First-principles data

ωB97M-V//ωB97X-D3(BJ) predicts that the gas-phase dissociation MnMe2⁻ → MnMe + CH3⁻ (remark: not checked against measurements; a ground state's spin is unsure) has a dissociation energy at 0 K of 3.39 eV.
HSE06 hybrid DFT predicts that w-AlN:Y with Y at 16.7% of cation sites, filling adjacent (0001) cation layers successively (stress-free, Al40Y8N48 cell) (remark: the same calculation in r2SCAN+rVV10 missed its lab check) has a thickness-mode electromechanical coupling coefficient kt² of 6.1 %.